Simulation summary

Crystal  Method  Calculated VBM–CBM gap [eV]  experiment
zinc-blende Si0.5Ge0.5  HSE06  1.2  Si0.5Ge0.5 (alloy, amorphous): optical gap = 1.43 eV (film, hydrogenated a-Si,Ge:H, about 50 at.% Ge, magnetron sputtered, Tauc plot)